Computed values

According to r²SCAN, Sc₂TiN₃ (#164) (fixed Sc₂HfN₃ cell) has a resistivity from phonons at 300 K (in the basal plane) of 37.30 μΩ cm, a resistivity from phonons at 300 K (along c) of 81.36 μΩ cm, an electron-phonon coupling constant λ of 0.557 and an electrons' mean free path at 300 K of 3.787 nm.
According to r²SCAN, BaMg₂AgZn (#107) has a resistivity from phonons at 300 K (in the basal plane) of 21.30 μΩ cm, a resistivity from phonons at 300 K (along c) of 26.94 μΩ cm, an electron-phonon coupling constant λ of 0.492 and an electrons' mean free path at 300 K of 6.721 nm.
According to r²SCAN, Sc₂CuGa₃ (#156) has a resistivity from phonons at 300 K (in the basal plane) of 16.53 μΩ cm, a resistivity from phonons at 300 K (along c) of 54.03 μΩ cm, an electron-phonon coupling constant λ of 0.105 and an electrons' mean free path at 300 K of 20.21 nm.
At the r²SCAN level, HfZrMoN₃ (#187) (remark: doubtful) shows a resistivity from phonons at 300 K (in the basal plane) of 164.9 μΩ cm, a resistivity from phonons at 300 K (along c) of 239.5 μΩ cm, an electron-phonon coupling constant λ of 1.793 and an electrons' mean free path at 300 K of 1.094 nm.
At the r²SCAN level, NbRuCu (#107) shows a resistivity from phonons at 300 K (in the basal plane) of 66.57 μΩ cm, a resistivity from phonons at 300 K (along c) of 52.18 μΩ cm, an electron-phonon coupling constant λ of 1.290 and an electrons' mean free path at 300 K of 17.56 nm.
According to r²SCAN, Ta3TiN2 (P3m1) has a resistivity from phonons at 300 K (in the basal plane) of 27.76 μΩ cm, a resistivity from phonons at 300 K (along c) of 15.15 μΩ cm, an electron-phonon coupling constant λ of 0.523 and an electrons' mean free path at 300 K of 5.625 nm.
At the r²SCAN level, Zr₂CTe (#194) (fixed Zr₂BTe cell) shows a resistivity from phonons at 300 K (in the basal plane) of 24.65 μΩ cm, a resistivity from phonons at 300 K (along c) of 34.35 μΩ cm, an electron-phonon coupling constant λ of 0.202 and an electrons' mean free path at 300 K of 12.72 nm.
At the r²SCAN level, Sc4IrPd3 (P4/mmm) (remark: doubtful) shows a resistivity from phonons at 300 K (in the basal plane) of 12.45 μΩ cm.
According to r²SCAN, SrRhGa6 (P4/mmm) has a resistivity from phonons at 300 K (in the basal plane) of 17.38 μΩ cm, a resistivity from phonons at 300 K (along c) of 38.26 μΩ cm, an electron-phonon coupling constant λ of 0.521 and an electrons' mean free path at 300 K of 7.338 nm.
According to r²SCAN, CaTiPt2Al (I-4m2) has a resistivity from phonons at 300 K (in the basal plane) of 50.15 μΩ cm, a resistivity from phonons at 300 K (along c) of 81.91 μΩ cm, an electron-phonon coupling constant λ of 0.545 and an electrons' mean free path at 300 K of 2.821 nm.
According to r²SCAN, HfVAl₂ (#123) has a resistivity from phonons at 300 K (in the basal plane) of 20.14 μΩ cm, a resistivity from phonons at 300 K (along c) of 21.18 μΩ cm, an electron-phonon coupling constant λ of 0.387 and an electrons' mean free path at 300 K of 6.740 nm.
According to r²SCAN, BaPt₃ (#166) has a resistivity from phonons at 300 K (in the basal plane) of 8.910 μΩ cm, a resistivity from phonons at 300 K (along c) of 142.4 μΩ cm, an electron-phonon coupling constant λ of 0.341 and an electrons' mean free path at 300 K of 11.45 nm.